Si2CSn [I-42d] by MACE-MPA-0 (machine-learned potential) -> elastic constant C44 28.05 GPa, highest zone-centre vibration of the computed cell 471.9 cm⁻¹, Poisson's ratio (Hill average) 0.405, longitudinal speed of sound in a polycrystal 4.946 km/s, transverse speed of sound in a polycrystal 1.977 km/s, elastic Debye temperature 259.0 K
MoIr3 [Pm-3m], (111) surface, 8.9 Å film by PBEsol -> work function 5.39 eV
tetragonal SrC$_{2}$ by PBE -> calculated widest gap near the Fermi level 1.695 eV, calculated gap between filled and empty levels 1.695 eV
Mg$_{2}$SnO$_{4}$ [#55], (1 0 0) surface plane, film thickness 7.8 Å by HSE06 -> ionization energy 7.66 eV
cassiterite (SnO$_{2}$), (0 0 1) surface plane, film thickness 8.0 Å by HSE06@PBE -> electron affinity 5.70 eV; vs lab value: SnO2 (P42/mnm): electron affinity 4.8 eV
K4ZnAsP [R3m] by PBEsol -> lattice constant a 5.615 Å, lattice constant c 26.26 Å
HgZnSe$_{2}$ [#156], (11$\bar{2}$0) surface plane, film thickness 8.3 Å by LDA -> ionization energy 5.87 eV
HfTiO4 [P2/c], (001) surface, 7.6 Å film by PBEsol0 -> ionization energy 7.99 eV